V5Tc5O24 (space group P1, triclinic)
functional: DFT-HSE06
magnetization M: 0.0 μB/atom

NiW2O7 (space group Pnma, orthorhombic)
functional: r²SCAN+U+rVV10
remark: the magnetic order is undecided
magnetization M: 0.2 μB/atom

LaHf4Mo2 (space group P4/nmm, tetragonal)
functional: DFT-r2SCAN
remark: the magnetic order is undecided
magnetization M: 0.0 μB/atom

Fe3PdAl4 (space group I4/mmm, tetragonal)
functional: DFT-r2SCAN
remark: the magnetic order is undecided
magnetization M: 0.3 μB/atom

TlCu3Ti2Te5 (space group Cmcm, orthorhombic)
functional: DFT-r2SCAN
remark: the magnetic order is undecided
magnetization M: 0.2 μB/atom

CuMn2WO6 (space group P1, triclinic)
functional: r²SCAN+U
remark: the magnetic order is undecided
magnetization M: 0.0 μB/atom

Sr2CoSe4 (space group Pc, monoclinic)
functional: DFT-r2SCAN
magnetization M: 0.0 μB/atom

Hf2Mn4Zn3C3 (space group C2/c, monoclinic)
functional: DFT-r2SCAN
magnetization M: 0.0 μB/atom

Nb2MoO6 (space group P21/m, monoclinic)
functional: DFT-HSE06
magnetization M: 0.0 μB/atom

VAg2As2 (space group R-3m, rhombohedral)
functional: r²SCAN+rVV10
magnetization M: 0.0 μB/atom

Pt2O3 (space group Cmmm, orthorhombic)
functional: DFT-r2SCAN
magnetization M: 0.0 μB/atom

AuAl5Si4 (space group Amm2)
functional: DFT-r2SCAN
magnetization M: 0.0 μB/atom

KVO3 (space group Pbcm, orthorhombic)
functional: r²SCAN+rVV10
magnetization M: 0.0 μB/atom

MgNi2O4 (space group Imma, orthorhombic)
functional: r²SCAN+U
magnetization M: 0.0 μB/atom

Sr6ZrSe8 (space group Fm-3m, cubic)
functional: DFT-r2SCAN
magnetization M: 0.0 μB/atom

HgGeBi2 (space group I-42d, tetragonal)
functional: r²SCAN+rVV10
magnetization M: 0.0 μB/atom